Calculated properties

crystal  space group  theory  result
PdRuF6  R-3  r2SCAN meta-GGA  shear modulus 21.5 GPa; Young's modulus 54.1 GPa; Poisson ratio 0.26; density 5.09 g/cm³; hydrostatic bulk modulus 35.8 GPa; universal anisotropy index 3.5
ZrV(PO4)3  R3c  r2SCAN meta-GGA  volume 14 Å³/atom
Pb2CrO5  #12  r2SCAN meta-GGA  electron density of states mass 2.3 m_e; effective density of conduction states at 300 K 8.7e+19 per cm³; distance to the next conduction band 0.01 eV; hole mass 2.0 m_e; hole density of states mass 4.1 m_e; effective density of valence states at 300 K 2.1e+20 per cm³
ZrTiMoO6  #7  r2SCAN+U  hole mass (at 18° from the normal to the bc plane) 1.2 m_e; hole mass (along b) 4.2 m_e; hole mass (at 18° from c) 5.5 m_e
CsCuGeF6  C2  r2SCAN meta-GGA  calculated least direct gap 2.19 eV
NH4Li(NH3)4PNH2S3·NH3  P-1  r2SCAN+rVV10  elastic constant (C44) 10.1 GPa; elastic constant (C55) 7.0 GPa; elastic constant (C66) 5.5 GPa; elastic constant (C14) 2.1 GPa; elastic constant (C15) 0.3 GPa; elastic constant (C16) -1.2 GPa
CrCoIrAl  #216  r2SCAN meta-GGA  states at Fermi level with spin-orbit coupling 0.35 per eV per atom; cohesive energy with spin-orbit coupling 4.97 eV/atom
V4GaC2  #63  r2SCAN meta-GGA  states at the Fermi level per eV per atom of its element (V 3d) 0.89; states at the Fermi level per eV per atom of its element (Ga 4s) 0.006; states at the Fermi level per eV per atom of its element (Ga 4p) 0.10; states at the Fermi level per eV per atom of its element (C 2p) 0.050
Sc3Ag2In  #123  r2SCAN meta-GGA  bulk modulus 84 GPa
ZnPd2PtO6  Cmmm  r2SCAN meta-GGA  shear modulus 60.9 GPa; Young's modulus 166 GPa; Poisson ratio 0.36; density 8.54 g/cm³; hydrostatic bulk modulus 202 GPa; universal anisotropy index 3.2
MgSn2O2(PO4)2  #43  r2SCAN meta-GGA  mean Bader charge (Mg) 1.78 e; mean Bader charge (Sn) 2.67 e; mean Bader charge (P) 3.89 e; mean Bader charge (O) -1.49 e
Mg3Au8  C2/m  r2SCAN meta-GGA  mean Bader basin volume (Mg) 5.6 Å³; mean Bader basin volume (Au) 21.7 Å³